Calculated properties

Within HSE06 hybrid DFT, TiB3O6 (Pnma) is found to have a calculated smallest direct gap of 3.02 eV. Within r2SCAN meta-GGA, the (1 1 0) facet of TiSb (P213) is found to have a surface energy γ of 1.06 J m⁻². Within r2SCAN meta-GGA, the (10-11) facet of RhSn4 (P3121) is found to have a vacuum work function of 4.25 eV. CuMoO4-III (P-1) was studied in HSE06 hybrid DFT, where its calculated energy band gap equals 3.34 eV. Within r2SCAN meta-GGA, Ga3AlO6 (P21/m) is found to have a D_calc of 5.37 g/cm³, an energy relative to competing phases of 17 meV per atom and an E_coh per atom of 5.29 eV/atom. Within r2SCAN meta-GGA, CaGa2N2 (R-3m) is found to have a volume of 13.2 A^3/atom. Within r²SCAN+rVV10, AuCu3-type LuPd3 is found to have a magnetic moment of 0.00 μB per atom. Within HSE06 hybrid DFT, Lu4Sc4GaAl7O24 (P-1) is found to have an optical dielectric constant of 3.82, a lowest optical phonon frequency ω_opt(Γ) of 86 1/cm and a highest phonon frequency at Γ with the non-analytical term correction of 796 1/cm. Within r2SCAN meta-GGA, Ni4Zn2AlGe (P4/mmm) is found to have a volume of 11.7 A^3/atom. Y2Bi12SnRuO24 (R-3) was studied in HSE06 hybrid DFT, where its calculated energy band gap equals 2.10 eV. Within HSE06 hybrid DFT, W3Se2S4 (Cm) is found to have a calculated smallest direct gap of 1.95 eV. Within HSE06 hybrid DFT, Li15CuAl16O32 (P2) is found to have a calculated energy band gap of 3.96 eV. Within r²SCAN+rVV10, Sc2ZrTe4 (P21/m) is found to have an enthalpy of formation of -1.31 eV/atom. Ba3Te2O9 (R-3c) was studied in HSE06 hybrid DFT, where its magnetic moment equals 0.00 μB per atom. MgCuGaSn3As6 (P-42m) was studied in RPBE (remark: −0.16 eV on another face), where its E_ads(H) − E_ads(OH) (RPBE) equals 0.32 eV. BeSiN2 (P-4m2) was studied in a search for surface states (r²SCAN) (remark: may differ on a face or cut of like energy), where its calculated part of the energy gap E_g taken up by surface states equals 0.83 eV, its calculated in-gap extent of occupied surface states above the bulk VBM equals 0.63 eV and its calculated intrusion of empty surface bands into the bulk gap equals 0.19 eV. Y2Mo3O12 (R-3c) was studied in r²SCAN0, where its calculated smallest direct gap equals 6.79 eV, its D_calc equals 3.00 g/cm³ and its energy relative to competing phases equals -16 meV per atom. As measured, Y2Mo3O12 (tetragonal, P-421m) has a density of 4.79 g/cm³. The (1 3 1) facet of LaOs2B2 (Fddd) was studied in r²SCAN+rVV10, where its vacuum work function equals 3.70 eV. The (0 0 1) facet of γ-ZnCl2 was studied in r2SCAN meta-GGA, where its valence band maximum below the vacuum level equals 8.07 eV. Within r2SCAN meta-GGA, Hf2PN2 (P63/mmc) is found to have a D_calc of 9.54 g/cm³, an energy relative to competing phases of 103 meV per atom, an E_coh per atom of 6.65 eV/atom and a DOS at the Fermi level of 0.30 per eV per atom. Within r2SCAN meta-GGA, Ce4Ir3 (I-43d) (remark: the magnetic order is undecided) is found to have a maximum atomic magnetic moment μ_max of 0.71 μ_B, a μ_0M of 0.21 T and an absolute DOS spin polarization at E_F of 84 %. Within r2SCAN meta-GGA, K3AgMg4(AsO4)2(PO4)2·4H2O (P1) is found to have a hole polaron level above the VBM of 2.73 eV and a self-trapping energy E_ST of a hole of 1.34 eV. Within r²SCAN+rVV10, Co2CuIn7 (I4/mmm) is found to have a volume of 19.7 A^3/atom. The (1 0 0) facet of Be2PCl (Pna21) was studied in r2SCAN meta-GGA, where its valence band maximum below the vacuum level equals 5.96 eV. Within r2SCAN meta-GGA, B7AsP6 (R3) is found to have a D_calc of 3.34 g/cm³, an energy relative to competing phases of 8 meV per atom and an E_coh per atom of 5.18 eV/atom. Within r2SCAN meta-GGA, CaHfN2 (I41/amd) is found to have a magnetic moment of 0.00 μB per atom. Within r2SCAN meta-GGA, the (11-20) surface of Ba2BiNbO6 (R-3) (remark: may be polar) is found to have a surface energy γ of 1.10 J m⁻². Within HSE06 hybrid DFT, Li2MgGeSe4 (I-42m) is found to have a calculated smallest direct gap of 2.77 eV and a calculated SOC-corrected band gap of 2.64 eV. Within r2SCAN meta-GGA, RbAgZrSeS2 (P21/m) is found to have a modulus of rigidity of 19 GPa and a tensile modulus of 48 GPa. The (0 0 1) facet of MnFe2B (Pnma) was studied in r2SCAN meta-GGA, where its surface energy γ equals 2.60 J m⁻². Within r2SCAN meta-GGA, Re2SiP2 (Pbcn) is found to have a magnetic moment of 0.00 μB per atom. CaPtAl (Pnma) was studied in r2SCAN meta-GGA, where its D_calc equals 7.29 g/cm³, its energy relative to competing phases equals -17 meV per atom, its E_coh per atom equals 4.82 eV/atom and its DOS at the Fermi level equals 0.42 per eV per atom.